Simulation summary

With r2SCAN, we obtain for a neutral interstitial Ar atom in TaCa3N3 (Cmcm) (28-atom cell, from the pure elements) a formation energy E_f of 4.59 eV.

With PBEsol+DMFT, we obtain for Hg substituting for Ga in Mn3GaC (R-3m) (1 in 7) a maximum dynamically screened moment of a d shell in the paramagnetic state of 2.585 Bohr magnetons and a largest instantaneous d-shell moment m_inst of 3.026 Bohr magnetons.

With B1WC, we obtain for Te substituting for S (site 5 of 5) in MgZn7S5Se3 (P3m1) (1 in 15) a calculated maximum bandgap in the neighbourhood of the Fermi energy of 2.638 eV and a calculated HOMO-LUMO energy gap ΔEHL of 2.638 eV.

With HSE06+D3, we obtain for a nanosheet of Al2S2Se (C2/m) (2 layers) (remark: doubtful) an electron effective mass m* of 0.30 m0.

With vdW-DF2, we obtain for a neutral Cs vacancy (next to 1 P) in Cs2Sr2PAs (P4mm) (24-atom cell) (remark: doubtful: the moment doesn't fit the electron count, so bands are partly filled on this k-mesh) a calculated maximum bandgap in the neighbourhood of the Fermi energy of 0.797 eV and a calculated HOMO-LUMO energy gap ΔEHL of 0.000 eV.

Calculations on Sr2ZnP2 (Ibam) with BEEF-vdW yield a calculated bandgap energy of 0.92 eV.

Calculations on a neutral Y monovacancy (site 2 of 3) in Y5CN4 (R-3m) (30-atom cell) with r2SCAN yield an average DOS within approximately ±0.4 eV of the Fermi level of 0.365 states/eV per atom.

Calculations on ZnRh2Y2 (100) (C2/c) (9.5 Å film) with PBEsol yield an average DOS within approximately ±0.2 eV of the Fermi level of 0.644 states/eV per atom.

With PBEsol, we obtain for Ca4Cs4AsPSb2 (I4mm) an average volume per atom of 38.3 Å³/atom.

With r2SCAN, we obtain for Ir6Zn3Al2Ga (Cmmm) an average volume per atom of 13.5 Å³/atom.

Calculations on Pd5HfSc4 (101) (P4/mmm) (12.8 Å film) with HSE06 yield a work function Φ of 3.68 eV.

With PET-OMat-S+D3(BJ) (machine-learned potential), we obtain for a Cl dopant on a S site (site 1 of 2) in AsS (arsenic monosulfide) (P212121) (1 in 16) a substitutional energy of -0.73 eV.

Calculations on V2Nb2CN3 (11-20) (P3m1) (5.8 Å film) with PBEsol+DMFT yield a maximum dynamically screened moment of a d shell in the paramagnetic state of 1.552 Bohr magnetons and a largest instantaneous d-shell moment m_inst of 2.262 Bohr magnetons.

With r2SCAN, we obtain for Ti2HfC2N (110) (I4mm) (4.4 Å film) an average DOS within approximately ±0.2 eV of the Fermi level of 0.284 states/eV per atom.

With HSE06, we obtain for a neutral Sb antisite on the As site (site 3 of 3) in Ga3As2Sb (P-4m2) (24-atom cell, from the pure elements) (remark: doubtful: it includes the strain energy of another functional's geometry) a formation energy E_f of 0.59 eV.

Calculations on an Ag dopant on a Cu site in Cu2PdSc8 (C2/m) (12.5% Ag) with r2SCAN yield an average DOS within approximately ±0.4 eV of the Fermi level of 0.867 states/eV per atom.

Calculations on Zn5S3Se2 (Immm) with MACE-MPA-0 (machine-learned potential) yield an average volume per atom of 17.6 Å³/atom.

With HSE06, we obtain for a Cr dopant on a vanadium site in CaV2O6 (calcium metavanadate) (C2/m) (16.7% Cr) (remark: doubtful) a calculated maximum bandgap in the neighbourhood of the Fermi energy of 3.289 eV.

Calculations on a neutral O interstitial in RbLiSiF6 (P312) (27-atom cell, from the pure elements) with HSE06 yield a formation energy E_f of 2.72 eV.

Calculations on Ir2NdGe2 (100) (P4/nmm) (4.2 Å film) with PET-OMat-S (machine-learned potential) yield a surface energy γ of 1.25 J m-2.

Calculations on AgGdMg (P31m) with PBEsol (remark: not the ground state) yield a lattice parameter along the a axis of 7.594 angstrom and a c-axis lattice parameter of 4.185 angstrom.

Calculations on a Ca dopant on a Sn site in NiAs-type SnIr (P63/mmc) (4.17% Ca) with r2SCAN yield a lattice parameter along the a axis of 3.997 angstrom, a c-axis lattice parameter of 5.644 angstrom, a mean distance between the dopant and its 6 nearest neighbours of 2.850 angstrom and a volume change per atom of 0.605 %.

With PBEsol, we obtain for the (010) surface of In4GaAsSb4 (Imm2) (9.0 Å film) an IP of 4.54 eV.

Calculations on a neutral Be interstitial in BeAgVO4 (I-4) (35-atom cell) with TASK yield a total spin moment ms of the cell of 2 Bohr magnetons and a maximum site-projected spin moment of 1.073 Bohr magnetons.